First-principles data

With r²SCAN, we obtain for La2NiPd3Ge4 [P-4m2, no. 115] (remark: metallic, and in good metals electrons carry most of the heat) a B/G of 3.34, a longitudinal acoustic velocity of 4.46 km/s, a sound velocity v_T (shear mode) of 2.06 km/s, a mean sound velocity v_m of 2.32 km/s, a θ_D of 259 K and a minimum phonon thermal conductivity of 0.67 W m⁻¹ K⁻¹. With r²SCAN, we obtain for MnFe2Co3 [P4/mmm, no. 123] (remark: metallic, and in good metals electrons carry most of the heat) a B/G of 1.64, a longitudinal acoustic velocity of 6.74 km/s, a sound velocity v_T (shear mode) of 3.91 km/s, a mean sound velocity v_m of 4.34 km/s, a θ_D of 573 K and a minimum phonon thermal conductivity of 1.6 W m⁻¹ K⁻¹. Calculations on ScPt3Ga3 [R-3, no. 148] with r²SCAN (remark: metallic, and in good metals electrons carry most of the heat) yield a B/G of 2.45, a longitudinal acoustic velocity of 4.40 km/s, a sound velocity v_T (shear mode) of 2.26 km/s, a mean sound velocity v_m of 2.54 km/s, a θ_D of 296 K and a minimum phonon thermal conductivity of 0.77 W m⁻¹ K⁻¹. Calculations on ordered In0.5Al0.5BO3 [R-3, no. 148] with r²SCAN yield a B/G of 1.86, a longitudinal acoustic velocity of 8.50 km/s, a sound velocity v_T (shear mode) of 4.75 km/s, a mean sound velocity v_m of 5.29 km/s, a θ_D of 754 K and a minimum phonon thermal conductivity of 2.3 W m⁻¹ K⁻¹. Calculations on Cs3TeSe [P-6] with r²SCAN+rVV10 yield a B/G of 2.33, a longitudinal acoustic velocity of 2.30 km/s, a sound velocity v_T (shear mode) of 1.20 km/s, a mean sound velocity v_m of 1.34 km/s, a θ_D of 111 K and a minimum phonon thermal conductivity of 0.20 W m⁻¹ K⁻¹. Calculations on AgNiCo4S8 [F-43m] with r²SCAN (remark: metallic, and in good metals electrons carry most of the heat) yield a B/G of 2.81, a longitudinal acoustic velocity of 5.62 km/s, a sound velocity v_T (shear mode) of 2.76 km/s, a mean sound velocity v_m of 3.10 km/s, a θ_D of 370 K and a minimum phonon thermal conductivity of 0.99 W m⁻¹ K⁻¹. With r²SCAN, we obtain for YScMg2 [P4/mmm, no. 123] (remark: metallic, and in good metals electrons carry most of the heat) a B/G of 2.16, a longitudinal acoustic velocity of 5.13 km/s, a sound velocity v_T (shear mode) of 2.74 km/s, a mean sound velocity v_m of 3.06 km/s, a θ_D of 310 K and a minimum phonon thermal conductivity of 0.68 W m⁻¹ K⁻¹. Calculations on Sr3PdIrO6 [C2/c, no. 15] with r²SCAN yield a B/G of 2.23, a longitudinal acoustic velocity of 5.03 km/s, a sound velocity v_T (shear mode) of 2.66 km/s, a mean sound velocity v_m of 2.97 km/s, a θ_D of 366 K and a minimum phonon thermal conductivity of 0.98 W m⁻¹ K⁻¹. With r²SCAN, we obtain for VFeB4 [P6/mmm, no. 191] (remark: metallic, and in good metals electrons carry most of the heat) a B/G of 1.40, a longitudinal acoustic velocity of 9.11 km/s, a sound velocity v_T (shear mode) of 5.51 km/s, a mean sound velocity v_m of 6.09 km/s, a θ_D of 919 K and a minimum phonon thermal conductivity of 2.9 W m⁻¹ K⁻¹. With r²SCAN+rVV10, we obtain for AgScTe2 [P-3m1, no. 164] a B/G of 2.63, a longitudinal acoustic velocity of 3.72 km/s, a sound velocity v_T (shear mode) of 1.87 km/s, a mean sound velocity v_m of 2.10 km/s, a θ_D of 211 K and a minimum phonon thermal conductivity of 0.47 W m⁻¹ K⁻¹. Calculations on V3WCr2 [P4/mmm, no. 123] with r²SCAN (remark: metallic, and in good metals electrons carry most of the heat) yield a B/G of 2.34, a longitudinal acoustic velocity of 5.26 km/s, a sound velocity v_T (shear mode) of 2.74 km/s, a mean sound velocity v_m of 3.07 km/s, a θ_D of 385 K and a minimum phonon thermal conductivity of 1.1 W m⁻¹ K⁻¹. Calculations on Ca2LaIr [Cmcm, no. 63] with r²SCAN+rVV10 (remark: metallic, and in good metals electrons carry most of the heat) yield a B/G of 1.77, a longitudinal acoustic velocity of 3.16 km/s, a sound velocity v_T (shear mode) of 1.79 km/s, a mean sound velocity v_m of 1.99 km/s, a θ_D of 189 K and a minimum phonon thermal conductivity of 0.38 W m⁻¹ K⁻¹. With r²SCAN, we obtain for Zr3RuO [Cmcm, no. 63] (remark: metallic, and in good metals electrons carry most of the heat) a B/G of 2.26, a longitudinal acoustic velocity of 5.86 km/s, a sound velocity v_T (shear mode) of 3.09 km/s, a mean sound velocity v_m of 3.46 km/s, a θ_D of 402 K and a minimum phonon thermal conductivity of 1.0 W m⁻¹ K⁻¹. Calculations on RuS3O9 [Cc, no. 9] with r²SCAN yield a B/G of 1.49, a longitudinal acoustic velocity of 4.20 km/s, a sound velocity v_T (shear mode) of 2.50 km/s, a mean sound velocity v_m of 2.77 km/s, a θ_D of 345 K and a minimum phonon thermal conductivity of 0.90 W m⁻¹ K⁻¹. With r²SCAN, we obtain for BaNiGa [P213, no. 198] (remark: metallic, and in good metals electrons carry most of the heat) a B/G of 3.98, a longitudinal acoustic velocity of 3.34 km/s, a sound velocity v_T (shear mode) of 1.45 km/s, a mean sound velocity v_m of 1.63 km/s, a θ_D of 167 K and a minimum phonon thermal conductivity of 0.41 W m⁻¹ K⁻¹. With r²SCAN, we obtain for SrMg2IrZn [P4/mmm] (remark: metallic, and in good metals electrons carry most of the heat) a B/G of 3.44, a longitudinal acoustic velocity of 3.93 km/s, a sound velocity v_T (shear mode) of 1.80 km/s, a mean sound velocity v_m of 2.03 km/s, a θ_D of 208 K and a minimum phonon thermal conductivity of 0.50 W m⁻¹ K⁻¹. Calculations on Y2CuSb4 [P-4m2, no. 115] with r²SCAN+rVV10 (remark: metallic, and in good metals electrons carry most of the heat) yield a B/G of 1.94, a longitudinal acoustic velocity of 4.27 km/s, a sound velocity v_T (shear mode) of 2.36 km/s, a mean sound velocity v_m of 2.63 km/s, a θ_D of 268 K and a minimum phonon thermal conductivity of 0.59 W m⁻¹ K⁻¹. With r²SCAN+U, we obtain for Ni(VO)2(PO4)2 [P21/c, no. 14] a B/G of 1.59, a longitudinal acoustic velocity of 7.00 km/s, a sound velocity v_T (shear mode) of 4.09 km/s, a mean sound velocity v_m of 4.54 km/s, a θ_D of 603 K and a minimum phonon thermal conductivity of 1.7 W m⁻¹ K⁻¹. With r²SCAN+U, we obtain for KTi(SO4)2·H2O [P21/m, no. 11] a B/G of 1.63, a longitudinal acoustic velocity of 5.13 km/s, a sound velocity v_T (shear mode) of 2.98 km/s, a mean sound velocity v_m of 3.31 km/s, a θ_D of 430 K and a minimum phonon thermal conductivity of 1.2 W m⁻¹ K⁻¹. Calculations on CaAgSn [P-6m2, no. 187] with r²SCAN (remark: metallic, and in good metals electrons carry most of the heat) yield a B/G of 1.61, a longitudinal acoustic velocity of 4.01 km/s, a sound velocity v_T (shear mode) of 2.34 km/s, a mean sound velocity v_m of 2.59 km/s, a θ_D of 266 K and a minimum phonon thermal conductivity of 0.57 W m⁻¹ K⁻¹. Calculations on Sc3Mg2Co [Cmmm] with r²SCAN (remark: metallic, and in good metals electrons carry most of the heat) yield a B/G of 1.96, a longitudinal acoustic velocity of 5.26 km/s, a sound velocity v_T (shear mode) of 2.90 km/s, a mean sound velocity v_m of 3.23 km/s, a θ_D of 344 K and a minimum phonon thermal conductivity of 0.79 W m⁻¹ K⁻¹. Calculations on Sc5Rh4Sn [P4/mmm, no. 123] with r²SCAN (remark: metallic, and in good metals electrons carry most of the heat) yield a B/G of 2.32, a longitudinal acoustic velocity of 5.20 km/s, a sound velocity v_T (shear mode) of 2.72 km/s, a mean sound velocity v_m of 3.04 km/s, a θ_D of 347 K and a minimum phonon thermal conductivity of 0.87 W m⁻¹ K⁻¹. Calculations on La2Ni [C2/m, no. 12] with r²SCAN (remark: metallic, and in good metals electrons carry most of the heat) yield a B/G of 2.73, a longitudinal acoustic velocity of 2.73 km/s, a sound velocity v_T (shear mode) of 1.35 km/s, a mean sound velocity v_m of 1.52 km/s, a θ_D of 148 K and a minimum phonon thermal conductivity of 0.33 W m⁻¹ K⁻¹. With r²SCAN+rVV10, we obtain for Sc4Sb3Te [Cmmm, no. 65] (remark: metallic, and in good metals electrons carry most of the heat) a B/G of 1.64, a longitudinal acoustic velocity of 4.86 km/s, a sound velocity v_T (shear mode) of 2.82 km/s, a mean sound velocity v_m of 3.13 km/s, a θ_D of 318 K and a minimum phonon thermal conductivity of 0.68 W m⁻¹ K⁻¹.